Calculated properties

At the DFT (PBEsol) level, Cu2SiS3 (space group Imm2) shows a volume of 17.1 Å³/atom.
According to CHGNet 0.3.0 (machine-learned potential), CaMnO2 (space group Pmmn, #59) (under 2 GPa) has a volume of 12.5 Å³/atom.